Calculated properties

We ran DFT (PBEsol) on Hg1 S2 Te3 Zn4 (Cm) and found that its electron band mass is 0.07 mₑ. We ran DFT (r2SCAN) on ordered CdAs₁.₇₅P₀.₂₅ (P1) and found that its electron band mass is 0.22 mₑ. We ran DFT (r2SCAN) on Ge3 O1 Se5 (P1) and found that its electron band mass is 0.62 mₑ. When Ba2HfOS3 (Immm) is calculated with DFT (r2SCAN), the electron band mass is 0.61 mₑ.